First-principles data

compound & symmetry & case & theory & result \\
\hline
orthorhombic Hg3BeSeTe3 & Amm2 & at 2 GPa & B3PW91 & calculated bandgap 0.96 eV \\
orthorhombic Cs2Te3 & Cmc21 & +2% uniaxial strain along [100] & r²SCAN & hole eff. mass (directional harmonic avg.) 1.349 m0; energy relative to the unstrained structure 0.822 meV/atom; uniaxial stress σ (positive in tension) 0.294 GPa \\